Simulation summary

Crystal, Symmetry, System, Theory, Remark, Result, expt.
Fe₄Pd₄Ni₅, -, "film, in (100) orientation,, about 9 Å thick (on the ordered crystal's own axes)", HISS, "doubtful: the cells may be in different spin or electronic states, so their differences needn't come from the stated change", work function Φ 4.21 eV, -
Hf₂Si, No. 140, -, MVS, -, "near-Fermi-level density of states (DOS, window half-width ≈ 0.4 eV) 0.339 states/eV per atom", -
TiWP2, P-3m1, "(11-20) surface, 11.2 Å film", HSE06 hybrid DFT, -, "near-Fermi-level density of states (DOS, window half-width ≈ 0.2 eV) 0.437 states/eV per atom", -
BaGeAsP, No. 24, -, r2SCAN meta-GGA, -, "speed of sound (shear waves, polycrystal) 2.171 km s⁻¹; Debye characteristic temperature from elastic data 239.7 K", -
LiRaFeF6, P312, -, HSE06 hybrid DFT, doubtful, reciprocal of the direction-averaged inverse hole effective mass 4.502 m0, -
ScCuGa2, Cmcm, "Pt substituting for Cu, 1 in 8", DFT (PBEsol), -, substitution energy E_sub -1.61 eV, -
CdZn3Sn2O8, R-3m, "neutral Li interstitial, 28-atom cell, from the pure elements", WC, doubtful: it includes the strain energy of another functional's geometry, E_f -0.70 eV, -
Cs₆K₄AgAuBi₄, No. 12, -, PBEsol0, -, calculated band-gap energy 1.50 eV, -
In₃Al₅PAs₇, No. 6, "neutral V(As) (site 2 of 7), 32-atom cell, from the pure elements", HSE06 hybrid DFT, doubtful: it includes the strain energy of another functional's geometry, E_f 3.67 eV, -
B4 MgS, -, "(112̄0) face, 14.1 Å film", HSE06 hybrid DFT, -, calculated band-gap energy 4.53 eV, -
CdPSe2S, C2/m, "sheet, 2 layers", r2SCAN+D3(BJ)-ATM, -, reciprocal of the direction-averaged inverse hole effective mass 0.559 m0, -
Pd₂Te₃, No. 167, "(101̄1) face, 5.8 Å film", HISS, doubtful: it includes the strain energy of another functional's geometry, surface energy per unit area 0.43 J/m², -
ZnIn₅Te₈, No. 5, -, r2SCAN+D3(BJ), -, "near-Fermi-level density of states (DOS, window half-width ≈ 0.4 eV) 0.410 states/eV per atom", -
Rb₂VCl₅Br, No. 107, "In(V), 1 in 4", r2SCAN meta-GGA, "doubtful: the run may have ended in a false, metastable or unconverged electronic or spin state", substitution energy E_sub 1.23 eV, -
PdRu₆, No. 12, -, HSE06 hybrid DFT, -, "near-Fermi-level density of states (DOS, window half-width ≈ 0.4 eV) 0.866 states/eV per atom", -
Y4AsP2, P21/m, -, r2SCAN meta-GGA, -, unit-cell edge length a 3.991 Å; cell length b 13.26 Å; c-axis length 6.819 Å, -
SrLa₂CuAg₅, No. 38, -, r2SCAN meta-GGA, -, crystal density 7.230 g/cm3; nearest-neighbor distance averaged over all atoms 2.863 Å; unit-cell edge length a 3.872 Å; cell length b 14.07 Å; c-axis length 8.164 Å; mean separation ⟨d⟩ between copper and its 3 closest neighbors 2.631 Å, -
Nb₄NiAs, No. 124, -, MACE-MPA-0 (machine-learned potential), -, atomic volume 16.5 Å³ per atom, -
Al4HfZr2C6, R3m, "neutral Hf vacancy, 52-atom cell, from the pure elements", MACE-MPA-0 (machine-learned potential), -, E_f 7.02 eV, -
MgZnGa, No. 187, -, PET-OMat-S (machine-learned potential), -, formation energy from the elements -0.11 eV per atom, -
anti-CdCl2-type Cs₂O, No. 166, -, HSE06 hybrid DFT, -, calculated largest eigenvalue gap in the neighborhood of the Fermi level 1.956 eV; calculated energy gap between occupied and unoccupied states 1.956 eV, band gap 2.0 eV
cubic RbNiF3, Pm-3m, "Li substituting for Ni, 1 in 6", r2SCAN meta-GGA, "doubtful: the moment doesn't fit the electron count, so bands are partly filled on this k-mesh", total spin magnetic moment of the cell 2.835 Bohr magnetons; highest spin magnetic moment among all atomic sites 2.045 Bohr magnetons, -
Mn₂VCo₆Ge₃, No. 71, -, SevenNet-0 (machine-learned potential), -, formation energy from the elements -0.27 eV per atom, -
AlB2-type YB₂, -, "(101̄1) face, 11.4 Å film", PET-MAD-S 1.6 (machine-learned potential), -, surface energy per unit area 2.03 J/m², -